Calculations on a pair made of a vacancy on the beryllium sublattice and a vacancy on the oxygen sublattice in alpha-beryllium oxide (charge 0, atom: Be with 4 O at 1.56 to 1.70 Å, 2.6 Å from the defect) with r²SCAN yield a Bader charge of Be (ground state) of 1.72 e and a change in the Bader charge of Be (from the perfect crystal) of 0.00 e.